Si–C bond cleavage in the SiC or SiCO cluster model SiF$_3$-CH(SiH$_3$)$_2$ by HF in aqueous solution, 3 further explicit waters, etchant at 1 mol/L, associative path | r2SCAN-D4/SMD//B3LYP-D4 (remark: this method missed its lab check; the change with temperature is unreliable) | common logarithm of the transition-state theory (TST) rate per bond per second in 1 molar etchant at 80 °C -8.8
the aqueous cleavage of the As-O bond of As(OH)2-OAs(OH)2 (a cluster model of the native oxide of a III-V compound of As) by F⁻, 3 further explicit waters, etchant at 1 mol/L, associative path | PBE0-D3(BJ)/SMD//B3LYP-D4 (remark: this method missed its lab check; the change with temperature is unreliable) | common logarithm of the transition-state theory (TST) rate per bond per second in 1 molar etchant at 80 °C 2.1